First-principles data

At the PBEsol level, Cs2CuSbF6 (space group P4/mmm) (remark: doubtful: the gap is so narrow that the bands may be crossed or inverted) shows a calculated band gap E_g of 0.0 eV.